Simulation summary

PET-OMat-S (machine-learned potential) run on In8CoZr2 [P4/mmm, No. 123] finished: formation energy = -0.2 eV per atom
PBEsol+D3 run on GaAl3P4 [Amm2] finished: computed smallest direct gap = 1.470 eV